{"compound": "monoclinic MgZn2O3", "space_group": "Cm", "method": "GGA-PBE", "ΔEf [eV/atom]": -1.85}
{"compound": "C49 zirconium disilicide(001) slab", "system": "d_slab = 9.2 Å", "method": "GGA-PBE", "surface formation energy [J m⁻²]": 1.51}
{"compound": "monoclinic Li2Al2Se3S", "space_group": "Pm", "method": "MACE-MPA-0 (machine-learned potential)", "cell volume per atom [A^3/atom]": 22.9}
{"compound": "orthorhombic ordered Nb0.5Ta0.5(100) slab", "space_group": "Cmmm", "system": "d_slab = 4.9 Å", "method": "GGA-PBE", "workfunction [eV]": 3.66}
{"compound": "monoclinic Sb2SSeI2", "space_group": "P21/m", "system": "neutral Se_S, 24-atom supercell", "method": "PBE+D3(BJ)", "theoretical largest energy gap near the Fermi level [eV]": 1.341, "theoretical gap between the highest occupied and lowest unoccupied levels [eV]": 1.341}
{"compound": "orthorhombic AgCd2AlTe4", "space_group": "Pmm2", "system": "neutral Al_i, 32-atom supercell, elemental reference states", "method": "PET-OMat-S (machine-learned potential)", "formation energy E_f [eV]": 1.11}
{"compound": "LaNi2Ge2", "space_group": "I4/mmm", "system": "(100) surface, 8.3 Å film", "method": "GGA-PBEsol", "average nearest-neighbour interatomic distance [Å]": 2.447, "film thickness measured between the outermost atomic centers [Å]": 6.598, "minimum distance between any two atoms [Å]": 2.314}
{"compound": "orthorhombic FePtNi2(110) slab", "space_group": "Pmmm", "system": "d_slab = 8.5 Å", "method": "GGA-PBE", "average nearest-neighbour interatomic distance [Å]": 2.514, "film thickness measured between the outermost atomic centers [Å]": 6.444, "minimum distance between any two atoms [Å]": 2.480}